First-principles data

Crystal  Space group  System  Theory  Result
SiZr2  I4/mcm, tetragonal  In replacing Zr (In_{Zr}), 1 in 16  r2SCAN-L  density of states within about 0.4 eV of the Fermi level 0.620 states/eV per atom
AgScSn (10-10)  P63mc, hexagonal  3.9 Å film  PET-MAD-S 1.6 (machine-learned potential)  surface energy 1.27 J/m²
NNi6Zn2 (111)  Fm-3m, cubic  4.2 Å film  GGA-PBEsol  density of states within about 0.2 eV of the Fermi level 0.957 states/eV per atom
ordered ZnSe0.75Te0.25  Pmm2, orthorhombic  neutral Se vacancy (V_{Se}) (site 1 of 2), 32-atom cell  GW (G0W0 from r2SCAN)  calculated widest gap near the Fermi level 2.582 eV; calculated gap between filled and empty levels 2.582 eV
Hg2Zn3Te5  Cm  -  HSE  volume 31.4 Å³ per atom
BiLuO3 (100)  Pnma, orthorhombic  9.1 Å film  r²SCAN  surface energy 0.99 J/m²
GdTaO4  P2/c  La substituting for Gd, 1 in 4  HSE  calculated widest gap near the Fermi level 5.607 eV; calculated gap between filled and empty levels 5.607 eV; net spin moment of the cell 21 μB; largest spin moment on one atom 6.844 μB
CoGeHf  P4/nmm, tetragonal  Ga replacing Ge (Ga_{Ge}), 1 in 8  r²SCAN  substitution energy 0.53 eV